r²SCAN with a full core hole predicts that an O atom (neighbours Zn at 1.98 Å (which has 4 O), In at 2.09 Å (5 O), In at 2.16 Å (5 O), In at 2.16 Å (5 O)) in amorphous InGaZnO4 (defect-free, quenched sample 1, 1 eV broadening, energy scale calibrated to ZnO's measured peak) (remark: such values missed their lab check; a learned potential made the glass) has an onset of the O K-edge absorption (where the cross-section reaches 0.25 Mb) of 531.92 eV, a centroid of the O K-edge absorption (over 528 to 548 eV) of 538.62 eV, a peak energy of the O K-edge absorption (1st of 5 peaks) of 533.3 eV, a peak energy of the O K-edge absorption (2nd of 5 peaks) of 536.2 eV, a peak energy of the O K-edge absorption (3rd of 5 peaks) of 539.4 eV and a peak energy of the O K-edge absorption (4th of 5 peaks) of 542.0 eV.